- T-phase (P42/nmc) HfO2 (110) film with 6 layers of metal ions and vacuum on both sides, Miller indices referred to a 3.6 × 3.6 × 5.2 Å cell, 4 H2O adsorbed per 26 Å² surface cell on each side: r²SCAN on r²SCAN+rVV10 geometries (remark: the same calculation in r2SCAN+rVV10 missed its lab check) surface energy (mean of both faces, relative to the crystal and free H2O at 0 K) -1.1 J/m2
- M-phase (P21/c) ZrO2 (-101) film with 8 layers of metal ions and vacuum on both sides, relaxed in-plane lattice parameters, as-cut surface areas, clean surfaces: HSE06 on r²SCAN+rVV10 geometries (remark: not checked against measurements) surface energy (mean of both faces) 1.3 J/m2, energy relative to the bulk monoclinic (P21/c) phase 366.1 meV per cation, magnitude of the difference between its faces' vacuum levels 0.01 eV